{"formula": "SiO2(101) (α-cristobalite, 4.9 single silanols/nm²)", "case": "band of the C-C stretch of CH bonded to two C and Hf (mixed with the bend of CH bonded to two C and Hf; the 2nd highest in wavenumber of 3 such; 6 modes per cell) at the reacting site after the step O-H* + Hf(MeCp)2Me(OMe) → O-Hf(MeCp)2(OMe)* + CH4, lateral cell size 1.6 nm²", "xc": "rev-vdW-DF2", "remark": "the product may have lower forms", "mean length of the stretching bonds [Å]": 1.421}
{"formula": "H/Si(001)-(2×1)", "case": "band of the Ge-H stretch of GeH2 bonded to two Si (the higher in wavenumber of 2 such; one mode per cell) at the reacting site before the step H* + H* → H2(g) (with both atoms from the first of two neighbouring top atoms that aren't dimerised (SiH-H and GeH-H); each site atom also has an outer H), lateral cell size 2.4 nm²", "xc": "r2SCAN+rVV10", "mean length of the stretching bonds [Å]": 1.530, "Cartesian force constant between the bond's two atoms (along the bond) [eV/Å²]": 15.6}
{"formula": "β-Si3N4(0001) (NH2: 6.0 nm⁻², NH: 6.0 nm⁻²)", "case": "band of the N-H stretch of hydrogen-bonded NH bonded to two Si (2 modes per cell) at the reacting site after the step N-H* + SiMe2(NMe2)2 → N-SiMe2(NMe2)* + HNMe2, lateral cell size 1.5 nm²", "xc": "DFT-PBEsol", "remark": "the product may have lower forms", "mean length of the stretching bonds [Å]": 1.042}